Relaxed structures from a DFT study of an adatom of Ta on free-standing monolayer 2H-MoS2

They can include metastable forms and reference structures, such as a clean host or a free molecule. Learned potentials proposed many of the starting structures, and made any amorphous part.

A slab (Mo36S72Ta, charge -2, net moment 3 μB), relaxed in r2SCAN+rVV10:
109
Lattice="19.0338 0 0 -9.5169 16.4837 0 0 0 19" pbc="T T F"
S 0.011 1.827 7.342
S 3.17 1.82 7.332
S 6.343 1.828 7.311
S 9.521 1.829 7.303
S 12.701 1.819 7.309
S 15.868 1.845 7.321
S -1.583 4.581 7.307
S 1.588 4.58 7.311
S 4.76 4.578 7.314
S 7.932 4.581 7.311
S 11.105 4.581 7.305
S 14.275 4.592 7.298
S -3.178 7.335 7.301
S -0.004 7.328 7.301
S 3.172 7.324 7.311
S 6.353 7.332 7.332
S 9.513 7.338 7.336
S 12.681 7.343 7.312
S -4.783 10.087 7.33
S -1.597 10.073 7.301
S 1.585 10.069 7.307
S 4.767 10.065 7.342
S -3.191 12.818 7.312
S -0.012 12.813 7.298
S 3.163 12.807 7.321
S -4.771 15.565 7.336
S -1.588 15.565 7.305
S 1.602 15.563 7.309
S 4.784 15.552 7.348
S 7.95 10.081 7.398
S 11.075 10.106 7.379
S -6.387 12.827 7.379
S 6.311 12.762 7.366
S -7.928 15.546 7.398
S 7.964 15.625 7.367
S 9.386 12.896 7.62
Mo 0.045 0.026 8.928
Mo 3.186 0.01 8.913
Mo 6.352 -0.001 8.869
Mo 15.895 0.048 8.908
Mo 4.763 2.749 8.872
Mo 7.934 2.745 8.86
Mo 11.11 2.744 8.856
Mo -1.587 2.769 8.88
Mo 1.595 2.768 8.882
Mo 14.271 2.773 8.861
Mo -3.172 5.506 8.857
Mo -0.001 5.504 8.862
Mo 3.169 5.496 8.867
Mo 6.345 5.489 8.872
Mo 9.521 5.488 8.869
Mo 12.692 5.503 8.858
Mo -4.756 8.243 8.868
Mo -1.59 8.244 8.856
Mo 1.577 8.237 8.862
Mo 4.745 8.223 8.882
Mo 7.929 8.224 8.913
Mo 11.112 8.237 8.893
Mo 6.344 10.937 8.928
Mo -6.344 10.988 8.922
Mo -3.172 10.986 8.868
Mo -0.011 10.982 8.857
Mo 3.152 10.978 8.88
Mo -4.75 13.73 8.893
Mo -1.592 13.729 8.858
Mo 1.562 13.727 8.861
Mo 4.733 13.683 8.908
Mo 7.641 13.903 8.944
Mo 0.006 16.478 8.856
Mo 3.179 16.479 8.874
Mo 9.521 10.939 8.994
Mo -7.886 13.757 8.994
S 6.355 1.832 10.421
S 9.524 1.827 10.409
S 12.693 1.833 10.415
S 3.185 1.856 10.444
S 15.845 1.889 10.438
S -1.588 4.602 10.422
S 1.584 4.6 10.428
S 4.758 4.579 10.424
S 7.935 4.569 10.421
S 11.113 4.572 10.414
S 14.275 4.598 10.415
S -3.168 7.329 10.417
S -0.009 7.331 10.416
S 3.152 7.317 10.428
S 6.329 7.302 10.444
S 9.528 7.299 10.445
S 12.705 7.314 10.429
S -4.738 10.061 10.44
S -1.587 10.067 10.417
S 1.564 10.062 10.422
S -3.155 12.812 10.429
S -0.017 12.811 10.415
S 3.114 12.805 10.438
S -4.73 15.571 10.445
S -1.576 15.562 10.414
S 1.586 15.563 10.415
S 4.76 15.567 10.445
S 0.013 1.888 10.452
S 4.716 10.033 10.452
S 7.926 10.022 10.515
S 11.143 10.014 10.495
S -6.274 12.815 10.495
S -7.889 15.597 10.515
S 6.186 12.712 10.654
S 7.945 15.759 10.654
S 9.821 12.645 10.897
Ta 7.982 13.707 11.702

A slab (Mo36S72Ta, charge -2, net moment 1 μB), relaxed in r2SCAN+rVV10:
109
Lattice="19.0338 0 0 -9.5169 16.4837 0 0 0 19" pbc="T T F"
S 9.502 1.839 7.425
S 12.687 1.834 7.411
S 15.871 1.865 7.422
S -1.576 4.583 7.439
S 11.089 4.595 7.434
S 14.272 4.604 7.411
S -3.178 7.338 7.429
S 0.001 7.324 7.437
S 12.675 7.349 7.448
S -1.601 10.071 7.429
S 1.585 10.06 7.438
S -3.2 12.82 7.449
S -0.026 12.809 7.412
S 3.143 12.795 7.421
S -1.608 15.572 7.435
S 1.582 15.567 7.411
S 4.763 15.564 7.427
S 0.02 1.829 7.495
S 3.163 1.808 7.51
S 6.327 1.835 7.463
S 1.592 4.573 7.47
S 4.757 4.579 7.476
S 7.919 4.592 7.463
S 3.178 7.322 7.468
S 6.361 7.346 7.508
S 9.498 7.351 7.498
S -4.788 10.09 7.472
S 4.769 10.056 7.493
S 6.292 12.735 7.479
S -4.788 15.572 7.499
S 7.984 15.646 7.491
S 7.968 10.109 7.611
S 11.056 10.12 7.578
S -6.408 12.837 7.577
S -7.941 15.519 7.612
S 9.409 12.885 7.837
Mo 6.347 0.004 9.018
Mo 9.514 0 8.972
Mo 12.687 0 8.968
Mo 15.853 0.046 8.974
Mo 7.928 2.749 9.002
Mo 11.101 2.748 8.971
Mo -1.592 2.77 9.01
Mo 1.583 2.767 9.05
Mo 4.759 2.753 9.035
Mo 14.265 2.779 8.962
Mo -3.175 5.506 8.979
Mo -0.005 5.507 9.004
Mo 3.168 5.496 9.026
Mo 6.34 5.492 9.034
Mo 9.515 5.491 9.017
Mo 12.692 5.5 8.983
Mo -4.753 8.24 9.002
Mo -1.589 8.242 8.986
Mo 1.572 8.238 9.004
Mo 4.739 8.232 9.047
Mo 11.116 8.22 9.049
Mo -3.169 10.984 9.003
Mo -0.013 10.984 8.979
Mo 3.146 10.981 9.008
Mo -4.733 13.734 9.05
Mo -1.591 13.731 8.983
Mo 1.551 13.728 8.963
Mo 4.709 13.716 8.973
Mo 3.182 0.001 9.101
Mo 0.037 0.057 9.114
Mo 7.934 8.234 9.099
Mo 6.312 10.937 9.107
Mo -6.322 10.975 9.095
Mo 7.611 13.907 9.063
Mo 9.537 10.947 9.232
Mo -7.88 13.745 9.232
S 9.529 1.824 10.534
S 12.691 1.832 10.516
S 15.823 1.865 10.535
S 11.117 4.563 10.541
S 14.274 4.587 10.533
S -3.165 7.321 10.545
S -1.58 10.068 10.545
S -0.009 12.815 10.533
S 3.121 12.833 10.535
S -1.565 15.563 10.542
S 1.586 15.565 10.516
S 4.736 15.578 10.549
S 6.36 1.834 10.572
S -0.009 1.915 10.62
S 3.182 1.863 10.614
S -1.603 4.602 10.552
S 1.573 4.608 10.583
S 4.753 4.582 10.587
S 7.936 4.565 10.571
S -0.017 7.335 10.558
S 3.14 7.322 10.582
S 6.322 7.303 10.612
S 9.537 7.287 10.61
S 12.72 7.294 10.566
S -4.709 10.044 10.59
S 4.683 10.041 10.615
S 1.557 10.074 10.552
S -3.129 12.808 10.567
S -4.712 15.569 10.611
S 7.9 10.03 10.707
S 11.188 9.961 10.665
S -6.204 12.801 10.665
S -7.905 15.617 10.711
S 6.176 12.731 10.763
S 7.925 15.764 10.767
S 10.059 12.508 11.226
Ta 8.142 13.622 11.589

A slab (Mo36S72Ta, net moment 1 μB), relaxed in r2SCAN+rVV10:
109
Lattice="19.0338 0 0 -9.5169 16.4837 0 0 0 19" pbc="T T F"
S -0.013 1.825 6.809
S 15.815 1.811 6.838
S -1.576 4.651 6.807
S -7.863 15.539 6.805
S 7.889 15.538 6.835
S 3.141 1.843 6.876
S 6.333 1.835 6.895
S 9.512 1.835 6.902
S 12.688 1.846 6.9
S 1.581 4.546 6.876
S 4.747 4.572 6.896
S 7.919 4.575 6.901
S 11.092 4.577 6.896
S 14.261 4.574 6.877
S -3.177 7.347 6.871
S 0.01 7.344 6.875
S 3.17 7.314 6.895
S 6.336 7.317 6.901
S 9.507 7.32 6.896
S 12.683 7.325 6.887
S -4.755 10.075 6.883
S -1.578 10.084 6.883
S 1.595 10.079 6.893
S 4.759 10.066 6.901
S 7.924 10.063 6.895
S 11.1 10.067 6.886
S -6.329 12.807 6.871
S -3.159 12.823 6.883
S 0.012 12.828 6.894
S 3.181 12.822 6.899
S 6.356 12.811 6.897
S 9.508 12.809 6.876
S -4.738 15.567 6.875
S -1.576 15.573 6.893
S 1.592 15.576 6.9
S 4.753 15.565 6.89
Mo 17.419 2.786 8.304
Mo 9.537 16.439 8.299
Mo 6.346 0 8.444
Mo 15.866 0.002 8.421
Mo 1.513 2.703 8.427
Mo 4.731 2.741 8.443
Mo 14.287 2.761 8.444
Mo -3.171 5.503 8.407
Mo -0.001 5.495 8.412
Mo 3.153 5.474 8.443
Mo 12.685 5.496 8.444
Mo -4.758 8.245 8.438
Mo -1.583 8.248 8.432
Mo 1.587 8.243 8.444
Mo 11.099 8.239 8.445
Mo -6.342 10.988 8.438
Mo -3.167 10.992 8.44
Mo 0.006 10.994 8.446
Mo 9.516 10.984 8.443
Mo -7.923 13.734 8.408
Mo -4.752 13.735 8.432
Mo -1.579 13.739 8.446
Mo 7.948 13.737 8.44
Mo -6.345 16.482 8.412
Mo 9.52 0.003 8.455
Mo 12.698 0.008 8.453
Mo 7.919 2.746 8.456
Mo 11.099 2.751 8.458
Mo 6.331 5.486 8.456
Mo 9.509 5.492 8.455
Mo 4.752 8.232 8.455
Mo 7.925 8.235 8.454
Mo 3.177 10.99 8.455
Mo 6.346 10.983 8.456
Mo 1.596 13.742 8.453
Mo 4.77 13.739 8.452
S -1.565 4.554 9.941
S -7.944 15.603 9.941
S 3.105 1.816 9.981
S 6.32 1.827 10.004
S 9.509 1.833 10.012
S 12.7 1.845 10.004
S 15.926 1.826 10.028
S 1.539 4.527 9.98
S 4.733 4.564 10.006
S 7.919 4.575 10.012
S 11.102 4.584 10.01
S 14.288 4.598 9.986
S -3.165 7.319 9.984
S -0.002 7.318 9.984
S 3.157 7.307 10.004
S 6.336 7.318 10.012
S 9.515 7.325 10.008
S 12.691 7.329 9.997
S -4.755 10.075 9.995
S -1.583 10.073 9.996
S 1.587 10.072 10.005
S 4.757 10.066 10.011
S 7.935 10.069 10.008
S 11.106 10.073 9.997
S -6.348 12.831 9.984
S -3.172 12.823 9.996
S 0.005 12.824 10.004
S 3.182 12.824 10.009
S 6.362 12.822 10.002
S 9.539 12.822 9.985
S -4.767 15.57 9.984
S -1.587 15.569 10.005
S 1.594 15.574 10.01
S 4.775 15.576 9.996
S 7.958 15.621 10.023
Ta -0.666 1.44 10.43
S 0.429 2.088 12.195

A slab (Mo36S72Ta, net moment 1 μB), relaxed in HSE06:
109
Lattice="18.902 0 0 -9.451 16.3696 0 0 0 19" pbc="T T F"
S -0.012 1.812 6.808
S 15.705 1.8 6.831
S -1.565 4.619 6.801
S -7.808 15.432 6.799
S 7.835 15.428 6.828
S 3.119 1.83 6.868
S 6.289 1.823 6.886
S 9.446 1.823 6.894
S 12.601 1.834 6.893
S 1.569 4.514 6.869
S 4.713 4.539 6.887
S 7.864 4.543 6.893
S 11.014 4.545 6.888
S 14.161 4.543 6.87
S -3.154 7.295 6.86
S 0.011 7.293 6.865
S 3.148 7.263 6.886
S 6.292 7.265 6.893
S 9.44 7.268 6.888
S 12.594 7.274 6.877
S -4.721 10.006 6.871
S -1.565 10.015 6.872
S 1.586 10.01 6.884
S 4.726 9.996 6.893
S 7.868 9.992 6.887
S 11.023 9.997 6.876
S -6.285 12.718 6.859
S -3.135 12.734 6.871
S 0.014 12.739 6.884
S 3.161 12.734 6.891
S 6.312 12.722 6.891
S 9.441 12.72 6.868
S -4.704 15.46 6.864
S -1.564 15.466 6.884
S 1.583 15.468 6.892
S 4.723 15.459 6.883
Mo 17.296 2.769 8.294
Mo 9.472 16.322 8.289
Mo 6.303 0 8.426
Mo 9.455 0.004 8.438
Mo 12.611 0.008 8.438
Mo 15.758 0.004 8.406
Mo 1.505 2.687 8.413
Mo 4.699 2.722 8.428
Mo 7.864 2.727 8.44
Mo 11.022 2.732 8.442
Mo 14.186 2.744 8.429
Mo 3.132 5.436 8.428
Mo 6.287 5.448 8.44
Mo -3.151 5.467 8.391
Mo -0.003 5.459 8.397
Mo 9.442 5.454 8.439
Mo 12.597 5.459 8.427
Mo -4.725 8.188 8.418
Mo -1.572 8.192 8.412
Mo 1.577 8.186 8.427
Mo 4.718 8.174 8.439
Mo 7.869 8.178 8.438
Mo 11.022 8.182 8.427
Mo -6.297 10.911 8.417
Mo -3.145 10.916 8.419
Mo 0.007 10.918 8.428
Mo 3.156 10.914 8.438
Mo 6.302 10.906 8.44
Mo 9.451 10.907 8.425
Mo -7.868 13.636 8.39
Mo -4.718 13.64 8.412
Mo -1.567 13.644 8.428
Mo 1.585 13.647 8.437
Mo 4.738 13.645 8.437
Mo 7.894 13.64 8.425
Mo -6.3 16.365 8.395
S -1.557 4.53 9.92
S -7.883 15.486 9.919
S 3.087 1.8 9.957
S 6.276 1.814 9.979
S 9.443 1.821 9.988
S 12.61 1.832 9.98
S 15.813 1.815 10.003
S 1.528 4.5 9.957
S 4.7 4.532 9.983
S 7.864 4.543 9.988
S 11.024 4.553 9.985
S 14.188 4.57 9.962
S -3.144 7.272 9.956
S -0.003 7.27 9.958
S 3.134 7.256 9.979
S 6.292 7.266 9.988
S 9.449 7.274 9.983
S 12.604 7.28 9.971
S -4.722 10.006 9.966
S -1.573 10.004 9.968
S 1.575 10.003 9.979
S 4.724 9.995 9.987
S 7.88 9.999 9.984
S 11.031 10.003 9.97
S -6.301 12.739 9.956
S -3.149 12.734 9.968
S 0.005 12.734 9.978
S 3.161 12.735 9.985
S 6.317 12.731 9.978
S 9.476 12.73 9.96
S -4.732 15.46 9.957
S -1.576 15.46 9.979
S 1.583 15.466 9.985
S 4.744 15.469 9.973
S 7.904 15.51 9.998
Ta -0.652 1.437 10.427
S 0.416 2.079 12.201

A slab (Mo36S72Ta, charge +1), relaxed in HSE06:
109
Lattice="18.902 0 0 -9.451 16.3696 0 0 0 19" pbc="T T F"
S 0 1.989 7.59
S -1.563 15.448 7.641
S 1.563 15.448 7.641
S 3.181 1.778 7.744
S 6.308 1.847 7.677
S 9.451 1.85 7.66
S 12.595 1.847 7.677
S 15.722 1.778 7.744
S -1.596 4.544 7.726
S 1.597 4.544 7.726
S 4.737 4.561 7.723
S 7.883 4.592 7.707
S 11.02 4.592 7.707
S 14.166 4.561 7.723
S 0 7.249 7.719
S -3.164 7.268 7.728
S 3.165 7.268 7.728
S -4.748 10 7.747
S -1.582 9.975 7.701
S 1.583 9.975 7.701
S 4.749 10 7.747
S -3.154 12.706 7.694
S 0 12.7 7.663
S 3.155 12.706 7.694
S -7.721 15.357 7.745
S 7.722 15.357 7.745
S -4.708 15.454 7.738
S 4.709 15.454 7.738
S 6.327 7.311 7.753
S 9.451 7.329 7.767
S 12.576 7.311 7.753
S 7.929 10.064 7.832
S 10.974 10.064 7.832
S -6.319 12.732 7.812
S 6.319 12.732 7.812
S 9.451 12.815 7.971
Mo 0 0.002 8.872
Mo 6.362 0.011 9.211
Mo 9.451 0.003 9.187
Mo 12.54 0.011 9.211
Mo 7.887 2.748 9.225
Mo 11.016 2.748 9.225
Mo 0 10.895 9.234
Mo -1.559 13.631 9.211
Mo 1.56 13.631 9.211
Mo 1.613 2.711 9.253
Mo 4.751 2.732 9.262
Mo 14.152 2.732 9.262
Mo 17.289 2.71 9.254
Mo 0 5.433 9.27
Mo 3.159 5.454 9.277
Mo 6.312 5.471 9.274
Mo 9.451 5.479 9.276
Mo 12.591 5.47 9.274
Mo 15.744 5.454 9.277
Mo -4.724 8.18 9.292
Mo -1.574 8.167 9.264
Mo 1.575 8.167 9.264
Mo 4.725 8.18 9.291
Mo 7.882 8.208 9.336
Mo 11.021 8.208 9.336
Mo -6.287 10.903 9.338
Mo -3.135 10.9 9.262
Mo 3.136 10.9 9.262
Mo 6.288 10.903 9.337
Mo -4.669 13.623 9.289
Mo 4.67 13.623 9.29
Mo 9.451 10.963 9.441
Mo -6.226 16.349 9.353
Mo 6.227 16.349 9.354
Mo -7.768 13.686 9.471
Mo 7.768 13.686 9.471
S 0 1.642 10.696
S 3.192 1.843 10.826
S 6.345 1.821 10.781
S 9.451 1.814 10.756
S 12.557 1.821 10.781
S 15.71 1.843 10.826
S -1.581 4.521 10.811
S 1.582 4.521 10.811
S 4.744 4.547 10.818
S 7.884 4.541 10.807
S 11.019 4.541 10.807
S 14.159 4.547 10.818
S -3.14 7.265 10.828
S 0 7.256 10.813
S 3.141 7.265 10.827
S 6.292 7.267 10.848
S 12.611 7.268 10.848
S -4.679 9.985 10.845
S -1.556 9.992 10.802
S 1.557 9.992 10.801
S 4.68 9.985 10.845
S -3.08 12.719 10.806
S 0 12.726 10.765
S 3.081 12.719 10.806
S -4.542 15.468 10.804
S -1.53 15.458 10.751
S 1.531 15.458 10.751
S 4.543 15.468 10.804
S 9.451 7.265 10.866
S 7.849 10.002 10.921
S 11.053 10.002 10.921
S -6.171 12.671 10.899
S 6.172 12.671 10.899
S 9.451 12.863 11.047
Ta 9.451 15.58 11.127
S -7.189 15.259 11.41
S 7.19 15.259 11.41

A slab (Mo36S72Ta, net moment 1 μB), relaxed in HSE06:
109
Lattice="18.902 0 0 -9.451 16.3696 0 0 0 19" pbc="T T F"
S -0.007 1.879 6.799
S 6.235 12.692 6.798
S 9.494 12.689 6.829
S -7.826 15.429 6.83
S 7.89 15.442 6.807
S 3.168 1.803 6.868
S 6.315 1.805 6.888
S 9.465 1.804 6.892
S 12.616 1.8 6.886
S 15.759 1.774 6.867
S 4.735 4.535 6.876
S 7.889 4.529 6.887
S 11.037 4.526 6.892
S 14.181 4.523 6.885
S -1.584 4.554 6.863
S 1.582 4.556 6.859
S -3.159 7.27 6.883
S -0.007 7.275 6.871
S 3.149 7.266 6.87
S 6.307 7.257 6.876
S 9.461 7.253 6.887
S 12.603 7.256 6.893
S -4.734 9.994 6.891
S -1.587 10 6.883
S 1.563 9.994 6.871
S 4.712 9.978 6.859
S 7.888 9.98 6.867
S 11.016 9.983 6.891
S -6.296 12.719 6.883
S -3.155 12.728 6.891
S -0.009 12.726 6.883
S 3.131 12.72 6.863
S -4.722 15.463 6.892
S -1.568 15.453 6.893
S 1.589 15.452 6.885
S 4.759 15.46 6.867
Mo 0.033 0.029 8.292
Mo 7.858 13.583 8.29
Mo 3.143 0.004 8.427
Mo -1.57 2.72 8.394
Mo 1.578 2.727 8.389
Mo 4.733 2.719 8.426
Mo 7.887 2.714 8.438
Mo 11.042 2.708 8.439
Mo 14.197 2.696 8.426
Mo 3.152 5.448 8.417
Mo 6.307 5.442 8.427
Mo 9.46 5.438 8.438
Mo 12.611 5.435 8.438
Mo 15.753 5.447 8.425
Mo 0 5.452 8.411
Mo -1.58 8.178 8.427
Mo 1.572 8.176 8.418
Mo 4.725 8.171 8.417
Mo 7.878 8.167 8.425
Mo 11.027 8.166 8.44
Mo 14.173 8.174 8.438
Mo -3.158 10.907 8.436
Mo -0.006 10.905 8.427
Mo 3.145 10.9 8.411
Mo 6.295 10.896 8.389
Mo 9.435 10.901 8.426
Mo 12.591 10.905 8.437
Mo -4.733 13.638 8.437
Mo -1.577 13.633 8.438
Mo 1.575 13.63 8.425
Mo 4.726 13.625 8.394
Mo 11.022 13.633 8.406
Mo 6.372 16.317 8.411
Mo -3.143 16.362 8.441
Mo 0.014 16.356 8.439
Mo 3.179 16.352 8.426
S -0.016 1.789 9.917
S 6.31 12.746 9.917
S 3.14 1.83 9.961
S 6.305 1.813 9.984
S 9.465 1.803 9.987
S 12.629 1.792 9.981
S 15.802 1.761 9.955
S -1.57 4.53 9.956
S 1.571 4.531 9.955
S 4.725 4.54 9.97
S 7.88 4.534 9.983
S 11.038 4.527 9.987
S 14.195 4.516 9.978
S -3.148 7.263 9.978
S 0 7.263 9.967
S 3.149 7.266 9.965
S 6.298 7.263 9.969
S 9.449 7.259 9.983
S 12.606 7.255 9.986
S -4.733 9.995 9.984
S -1.578 9.994 9.978
S 1.576 9.994 9.967
S 4.728 9.999 9.955
S 7.852 9.99 9.96
S 11.012 9.992 9.978
S -6.316 12.73 9.973
S -3.156 12.726 9.985
S 0.003 12.72 9.978
S 3.159 12.72 9.956
S 9.425 12.771 9.999
S -7.933 15.446 10.002
S 1.602 15.444 9.978
S 4.792 15.43 9.956
S -4.732 15.462 9.979
S -1.565 15.451 9.987
Ta 8.533 15.068 10.427
S 7.458 15.696 12.202

A slab (Mo36S72Ta, net moment 1 μB), relaxed in HSE06:
109
Lattice="18.902 0 0 -9.451 16.3696 0 0 0 19" pbc="T T F"
S 0.046 1.8 6.831
S 15.762 1.813 6.808
S -1.586 4.62 6.8
S 4.657 15.433 6.8
S 7.915 15.43 6.831
S 3.15 1.835 6.893
S 6.304 1.824 6.894
S 9.46 1.824 6.886
S 12.63 1.831 6.868
S 1.589 4.545 6.869
S 4.736 4.547 6.889
S 7.886 4.545 6.894
S 11.037 4.541 6.887
S 14.18 4.516 6.868
S -3.163 7.295 6.864
S 0.002 7.296 6.86
S 3.156 7.276 6.878
S 6.31 7.27 6.889
S 9.458 7.267 6.894
S 12.602 7.265 6.886
S -4.738 10.011 6.884
S -1.586 10.016 6.872
S 1.57 10.007 6.872
S 4.728 9.998 6.878
S 7.882 9.995 6.889
S 11.023 9.998 6.894
S -6.313 12.735 6.892
S -3.165 12.741 6.884
S -0.016 12.735 6.872
S 3.133 12.719 6.86
S 6.31 12.721 6.87
S 9.437 12.724 6.893
S -7.875 15.459 6.884
S -4.734 15.469 6.892
S -1.588 15.467 6.884
S 1.552 15.461 6.864
Mo -1.547 2.77 8.292
Mo 6.279 16.324 8.292
Mo 3.139 0.01 8.438
Mo 6.295 0.005 8.439
Mo 9.447 0.001 8.427
Mo 18.894 0.005 8.407
Mo 1.565 2.745 8.428
Mo 4.729 2.734 8.442
Mo 7.886 2.728 8.44
Mo 11.051 2.723 8.427
Mo 14.244 2.689 8.412
Mo 9.463 5.45 8.441
Mo 12.618 5.437 8.427
Mo -3.149 5.461 8.395
Mo -0.001 5.467 8.391
Mo 3.153 5.46 8.427
Mo 6.308 5.455 8.44
Mo -4.729 8.188 8.427
Mo -1.579 8.193 8.412
Mo 1.573 8.189 8.419
Mo 4.728 8.183 8.428
Mo 7.88 8.179 8.44
Mo 11.032 8.176 8.44
Mo -3.159 10.919 8.428
Mo -0.007 10.917 8.42
Mo 3.145 10.912 8.419
Mo 6.299 10.909 8.427
Mo 9.448 10.908 8.442
Mo 12.594 10.915 8.439
Mo -4.737 13.648 8.438
Mo -1.585 13.646 8.428
Mo 1.566 13.641 8.412
Mo 4.716 13.637 8.391
Mo 7.856 13.642 8.428
Mo 11.012 13.646 8.438
Mo 3.147 16.367 8.395
S -1.596 4.529 9.919
S 4.73 15.488 9.919
S -0.061 1.818 10.002
S 3.14 1.834 9.98
S 6.307 1.822 9.988
S 9.474 1.815 9.979
S 12.664 1.801 9.957
S 7.886 4.544 9.988
S 11.05 4.533 9.982
S 14.223 4.502 9.957
S 1.561 4.571 9.962
S 4.725 4.554 9.985
S -3.149 7.271 9.957
S -0.008 7.272 9.957
S 3.146 7.281 9.971
S 6.301 7.275 9.984
S 9.459 7.268 9.988
S 12.616 7.257 9.979
S -4.727 10.004 9.98
S -1.579 10.005 9.968
S 1.569 10.007 9.967
S 4.719 10.005 9.971
S 7.87 10 9.985
S 11.027 9.996 9.988
S -6.312 12.736 9.986
S -3.157 12.736 9.979
S -0.003 12.735 9.968
S 3.149 12.74 9.957
S 6.273 12.732 9.962
S 9.433 12.733 9.98
S -7.895 15.471 9.974
S -4.735 15.468 9.986
S -1.576 15.462 9.98
S 1.58 15.462 9.957
S 7.846 15.514 10.002
Ta 16.406 1.441 10.428
S 15.323 2.066 12.2

A slab (Mo36S72Ta, charge -1), relaxed in HSE06:
109
Lattice="18.902 0 0 -9.451 16.3696 0 0 0 19" pbc="T T F"
S -0.004 2.086 7.59
S 6.313 1.849 7.744
S 12.591 1.849 7.745
S 9.452 1.854 7.73
S 0 12.69 7.731
S -1.555 15.442 7.707
S 1.559 15.442 7.707
S 3.191 1.775 7.793
S 15.711 1.774 7.796
S -1.605 4.575 7.772
S 1.603 4.577 7.769
S 4.743 4.572 7.789
S 7.886 4.604 7.784
S 11.017 4.604 7.785
S 14.16 4.571 7.791
S -3.167 7.278 7.8
S -0.001 7.262 7.781
S 3.166 7.279 7.799
S 6.331 7.326 7.84
S 12.571 7.325 7.841
S -4.744 9.996 7.838
S -1.58 9.971 7.775
S 1.58 9.972 7.775
S 4.743 9.997 7.839
S -3.139 12.692 7.77
S 3.14 12.693 7.772
S -7.687 15.327 7.833
S 7.704 15.327 7.846
S -4.684 15.434 7.807
S 4.69 15.434 7.809
S 9.451 7.349 7.862
S 7.928 10.09 7.944
S 10.973 10.089 7.943
S -6.285 12.708 7.896
S 6.284 12.708 7.899
S 9.45 12.888 8.137
Mo 0.016 0.094 8.81
Mo 6.375 0.007 9.275
Mo 9.452 0.003 9.253
Mo 12.53 0.006 9.276
Mo 1.603 2.732 9.272
Mo 4.748 2.738 9.318
Mo 14.155 2.737 9.32
Mo 17.297 2.73 9.276
Mo 7.887 2.753 9.294
Mo 11.016 2.752 9.295
Mo 0 5.445 9.32
Mo 3.159 5.462 9.338
Mo 6.312 5.477 9.349
Mo 15.743 5.462 9.34
Mo -1.572 8.166 9.336
Mo 1.571 8.166 9.335
Mo -3.12 10.891 9.344
Mo 0 10.888 9.308
Mo 3.119 10.891 9.344
Mo -1.547 13.624 9.28
Mo 1.548 13.624 9.281
Mo 9.451 5.487 9.358
Mo 12.59 5.476 9.351
Mo -4.716 8.177 9.375
Mo 4.715 8.177 9.375
Mo 7.88 8.22 9.431
Mo 11.022 8.22 9.431
Mo -6.26 10.898 9.442
Mo 6.258 10.898 9.445
Mo -4.636 13.602 9.375
Mo 4.637 13.601 9.378
Mo -6.189 16.349 9.41
Mo 6.194 16.351 9.413
Mo 9.452 10.99 9.548
Mo -7.643 13.646 9.621
Mo 7.638 13.637 9.628
S 0.002 1.586 10.675
S 6.337 1.823 10.84
S 9.451 1.815 10.822
S 12.565 1.822 10.841
S 0 12.72 10.838
S -1.524 15.457 10.817
S 1.526 15.457 10.817
S 3.174 1.848 10.871
S 15.728 1.847 10.876
S -1.573 4.512 10.857
S 1.574 4.511 10.855
S 4.736 4.544 10.88
S 7.881 4.541 10.88
S 11.021 4.541 10.881
S 14.166 4.544 10.882
S 0 7.248 10.881
S -3.13 7.258 10.903
S 3.129 7.256 10.901
S 6.286 7.267 10.931
S 12.616 7.267 10.931
S -4.654 9.97 10.935
S -1.547 9.982 10.88
S 1.546 9.982 10.88
S 4.652 9.968 10.937
S -3.048 12.711 10.886
S 3.047 12.711 10.887
S -4.526 15.47 10.871
S 4.529 15.471 10.873
S 9.451 7.271 10.954
S 7.845 10.015 11.02
S 11.057 10.015 11.02
S -6.08 12.639 11.038
S 6.075 12.635 11.045
Ta 9.451 15.458 10.986
S 9.451 12.901 11.139
S -7.178 15.27 11.408
S 7.181 15.267 11.41
